{"compound": "LaY7O12", "space_group": "I2_12_12_1", "method": "r²SCAN", "distance to the next valence band [eV]": 0.08}